First-principles data

Pb2ZrSnO6 [Pmm2], +0.5% biaxial strain in the (001) plane | PET-OMAD-S (machine-learned potential) | volume per atom: 14 Å³/atom